Q: What does HSE06 hybrid DFT give for Mg2SiGeP2As2 [C2] (C2 order with 50% unlike pairs)?
A: The energy relative to the C2 order with 67% unlike pairs is 0.867 meV/atom.

Q: What does WC give for ZnHgAs2P2 [C2] (C2 atomic arrangement with 50% mixed pairs) (remark: doubtful: it includes the strain energy of another functional's geometry)?
A: The energy relative to the C2 order with 67% unlike pairs is 5.270 meV/atom.